Computed values

## Co2(CO)8 on clean Cu(111), molecular adsorbate, areal density 1.14 nm⁻²
vdW-DF2 results
remark: at best metastable, as a reacted form is lower in r2SCAN+rVV10
shortest bond from adsorbate C to surface Cu: 2.15 Å